crystal & symmetry & system & theory & remark & result \\
\hline
TiSi2 & Fddd & Zn on Ti's site, rich limits set by the pure elements or spontaneous vacancies, ignoring other compounds & PBEsol on r²SCAN geometries & not checked against measurements & E_sol(Zn), Ti-rich, μ_Zn = E_bulk(Zn) 3.58 eV; E_sol(Zn), Si-rich, μ_Zn = E_bulk(Zn) 1.57 eV \\
amorphous WO3 with 4.1 OH/nm² (model of the native oxide on W) & - & reaction O-H* + MoO2Cl2 → O-MoO2Cl* + HCl at a full inhibitor layer of ethanol (bound by EtOH + OH* → C2H5O* + H2O; 3.4 per nm²), less one molecule per cell,, 1.46 nm² supercell, gas pressure 10 Pa & transition-state theory on ωB97M-V//r²SCAN+rVV10 & not checked against measurements; from a constrained structure, not a true saddle; one patch of a glass that a learned potential made; with estimated vibrations & log10(r_net / s⁻¹) per site at 250 °C, competing reactions neglected -2.7; log10(r_net / s⁻¹) per site at 400 °C, competing reactions neglected -2.3; log10(r_net / s⁻¹) per site at 550 °C, competing reactions neglected -2.0 \\
gaseous [Lu(OEt)3]2 & - & - & PBE0-D3(BJ) & - & dipole moment μ 0.01 D; HOMO level -6.94 eV; theoretical HOMO-LUMO energy gap 6.36 eV; ZPE 1099.5 kJ/mol; standard molar entropy S°_m(298 K) 858 J/(mol K); harmonic ν̃ of the most intense IR band 1212 cm^-1 \\
InGaZnO4 & No. 10 & Zn antisite on the In site, Ga and Zn ordered in rows, charge 0, spin 1/2, on the In site with 6 O at a mean 2.19 Å, about C2h symmetry, nucleus: In with 6 O at 2.16 to 2.23 Å, 2.18 Å from the atom with the most spin, mean of 4 alike & HSE & the isotropic part lacks core polarization & isotropic hyperfine coupling constant a_iso for ¹¹⁵In -37.2 MHz; b(¹¹⁵In) (A∥ = a + 2b) -0.34 MHz \\
Nb3Be2 & P4/mbm & - & r²SCAN + SOC + Boltzmann transport & the same calculation in r2SCAN missed its lab check; the mean free path is too short for Boltzmann transport to be reliable & electrical resistivity due to phonon scattering at 295 K, current along a 49.9 uOhm cm; electrical resistivity due to phonon scattering at 295 K, current along c 29.4 uOhm cm; orientationally averaged phonon-limited resistivity at 295 K 40.5 uOhm cm \\
t-ZrO2 (space group P42/nmc) with uncompensated vacancies on 4.69% of the O sublattice & - & variable-cell relaxation to zero stress, Zr32O61 supercell & LDA & the same calculation in r2SCAN+rVV10 missed its lab check & energy difference from the polar Pca2_1 phase, E − E(Pca2_1) -1.7 meV per formula unit \\
the reaction Ru(OH)* + H* → Ru* + H2O* on Ru(10-15) & - & - & RPBE//rev-vdW-DF2 & the saddle is only one stage's, and another may be higher; DFT didn't follow the whole path & E_a relative to separately adsorbed reactants 1.22 eV \\
an adlayer of SiF on Si-terminated Mo3Si(110) & - & 1.35 nm² cell & rev-vdW-DF2 & not checked against measurements; at best metastable in rev-vdW-DF2 & adlayer energy of formation normalized per adsorbate, 12.6 adsorbates per nm², reference gases HF, SiH4 and H2 -1.29 eV; adlayer energy of formation normalized per adsorbate, 13.3 adsorbates per nm², reference gases HF, SiH4 and H2 -1.22 eV \\
amorphous In2O3 & - & In atom (bonded to 5 O at 2.08 to 2.23 Å) (the higher in coupling of 2 such), defect-free, quenched sample 4 & HSE06 on r²SCAN geometries & such values missed their lab check, which had only other elements; a learned potential made the glass & ¹¹⁵In quadrupole coupling C_Q (eQV_zz/h) 71 MHz \\
monoclinic ZrO2 & No. 14 & N dopant on an O site, charge 0, spin 1/2, on the O site with 3 Zr at a mean 2.09 Å, about C1 symmetry, nucleus: O with 3 Zr at 2.05 to 2.15 Å, 2.83 Å from the atom with the most spin & r²SCAN on HSE06 geometries & this charge is never the stable one & integrated spin magnetization in the atom's Voronoi volume 0.029 electrons \\
Si-I & - & Ti in an interstitial position, charge +1, spin 3/2, about Td symmetry, nucleus: Si with 4 Si at 2.36 Å, 8.06 Å from the atom with the most spin, mean of 24 alike & DD-PBE0 on HSE06 geometries & the isotropic part lacks core polarization & ²⁹Si a_iso -1.53 MHz; ²⁹Si dipolar hyperfine coupling T (A∥ = a_iso + 2T) -0.05 MHz \\
a 2-atom Rh cluster on bare TiN(111), ending in Ti & - & lowest flat-lying form & GGA-PBEsol & includes a change of the slab's own moment; the slab's magnetism may be an artefact & closest Rh···Rh contact within the cluster 2.91 Å; min. distance to a surface titanium atom 2.37 Å; Σq_Bader over the cluster atoms -1.98 e; sum of the Hirshfeld spin moments of the cluster atoms 0.0 Bohr magnetons; adhesion energy relative to the free cluster frozen in its supported geometry (positive = bound) 12.20 eV \\